Computed values

[optB88-vdW] Rb2KPdF6 (space group I4/m), neutral Rb vacancy, 30 atoms/cell: mean density of states in a window of roughly ±0.4 eV centred on EF = 0.374 states/eV per atom
[HISS] CuInTe2 (space group I-42d), Fe substituting for In, 1 in 8 (remark: doubtful: the moment doesn't fit the electron count, so bands are partly filled on this k-mesh): calculated maximum bandgap in the neighbourhood of the Fermi energy = 1.257 eV, calculated energy gap between occupied and unoccupied states = 0.000 eV, net μ_spin per cell = 3.25 μB, maximum local spin moment = 3.607 μB [experiment: undoped CuInTe2 (chalcopyrite, I-42d): band gap = 0.95 eV (298 K)]
[MACE-MPA-0 (machine-learned potential)] ScZr5Rh6 (space group Cmmm): bulk modulus = 153 GPa
[r2SCAN] Hf4ZrTiN6 (space group P3), neutral Hf vacancy (site 1 of 2), 36-atom cell, μi = μi(pure element): formation enthalpy = 3.52 eV
[r2SCAN] scheelite LuPO4 (001), slab thickness = 5.5 Å: surface energy per unit area = 0.88 J/m2
[HSE06] ScBi3S6 (space group R-3): calculated maximum bandgap in the neighbourhood of the Fermi energy = 2.612 eV, calculated energy gap between occupied and unoccupied states = 2.612 eV
[LDA] Y3Cu4Zn2 (010) (space group C2/m), slab thickness = 6.4 Å: E_vac − EF = 3.91 eV
[MACE-MPA-0 (machine-learned potential)] ZrRh3Ge2 (space group P63/mmc) (remark: without LO-TO splitting): highest phonon wavenumber at q = 0 (without LO–TO splitting) = 236 1/cm
[PBEsol+D3] Li2PbS2Se (space group Cmc21) (remark: doubtful): average electron effective mass = 0.72 mₑ
[LDA] Ti3Ir2CuGaAl2 (010) (space group Amm2), slab thickness = 18.6 Å (remark: doubtful: it includes the strain energy of another functional's geometry): surface energy per unit area = 2.67 J/m2
[r2SCAN] Y2RuCoSi2 (space group P-4m2), neutral H interstitial, 24-atom cell, from the pure elements: formation enthalpy = -0.68 eV
[PET-MAD-S 1.6 (machine-learned potential)] Hf3Zr2C3N2 (space group Cm), B-on-C substitution (site 3 of 3), on 1 of 9 sublattice sites: substitution energy E_sub = 1.17 eV